MgCrB4 (P6/mmm) by r²SCAN => rigidity modulus 159 GPa, Young's modulus 366 GPa
Rh3Pd2In6 (P4/mmm) by PBE => rigidity modulus 32.2 GPa, Young's modulus 89 GPa
EuSF (P4/nmm) by r²SCAN => rigidity modulus 40 GPa, Young's modulus 104 GPa
CsTlTe2 (I-4m2) by r²SCAN+rVV10 => rigidity modulus 11 GPa, Young's modulus 29 GPa